{"compound": "glassy InGaZnO₄", "system": "In atom (neighbours O at 2.10, 2.11, 2.12, 2.15 and 2.21 Å; nearest metal Ga at 3.00 Å; 2.42 Å from the defect) at an O vacancy (charge +1; the missing O was bonded to 2 In and 2 Zn; nearest metals In at 2.1 Å, Zn at 2.4 Å, In at 2.4 Å, Zn at 2.8 Å and Zn at 3.8 Å)", "method": "LAK on r²SCAN geometries", "remark": "not checked against measurements; a learned potential made the glass; it may ionize in a larger cell; the isotropic part lacks core polarization; this form is never the stable one in HSE06", "Fermi contact term for ¹¹⁵In [MHz]": 147, "¹¹⁵In hyperfine coupling tensor principal component (smallest in magnitude) [MHz]": 143, "¹¹⁵In A-tensor principal value (middle by absolute value) [MHz]": 145, "largest-magnitude principal value of the ¹¹⁵In hyperfine tensor [MHz]": 155}